Computed values

1. fluorinated wurtzite ZnO(0001), with 5.6 bridging F per nm², recoil ejection of O from the surface, kick along the outward normal to the O atom, which has 4 O-Zn bonds to the surface and lies 1.69 Å below the highest atom, 1.08 nm² cell at 0 K, one trajectory after a recoil of 8.959 eV: r2SCAN molecular dynamics m(O) within the atomic spheres at t = 58.63 fs 1.39 μ_B, m(O) within the atomic spheres at t = 76.62 fs 1.48 μ_B
2. clean RuO2(110), recoil ejection of O from the surface, T = 0 K, cell area A = 1.18 nm², E_recoil = 6.021 eV, outward and ⊥ surface, outermost O bound to 2 substrate Ru atoms, single trajectory: r2SCAN molecular dynamics m(O) within the atomic spheres at t = 6.6 fs 0.37 μ_B, m(O) within the atomic spheres at t = 14.87 fs 0.91 μ_B, m(O) within the atomic spheres at t = 26.24 fs 1.14 μ_B, m(O) within the atomic spheres at t = 39.36 fs 1.35 μ_B, m(O) within the atomic spheres at t = 60.36 fs 1.47 μ_B